| Formula | Symmetry | Theory | Real part of the relative permittivity at 633 nm | Imaginary part of the dielectric function at 633 nm |
|---|---|---|---|---|
| Ca4Rh2CuZn | P-6m2 | r2SCAN+rVV10 | -2.8 | 12 |
| Ga4In2Zn3 | Fmmm, orthorhombic | r2SCAN | -47 | 25 |
| Sc4GeC2Sb | P-6m2 | r2SCAN | -2.0 | 17 |
| AuGa2InSr | Imm2, orthorhombic | r2SCAN | -7.4 | 19 |
| PdRe3 | P63/mmc, hexagonal | r2SCAN | 21 | 35 |
| AgAlAu2 | I4/mmm, tetragonal | r2SCAN | -12 | 12 |
| AuGeP2 | I-42d, tetragonal | r2SCAN | 3.0 | 8.5 |
| W3Cr | Fm-3m | r2SCAN | 5.6 | 25 |
| B4Ca2Ir2Ru3 | Fmmm, orthorhombic | r2SCAN | -1.8 | 11 |
| InNb4Rh5 | P4/mmm, tetragonal | r2SCAN | -0.19 | 34 |
| Fe4IrZr | F-43m, cubic | r2SCAN | -4.0 | 27 |
| Al2PtRu | Fm-3m, cubic | r2SCAN | 1.0 | 15 |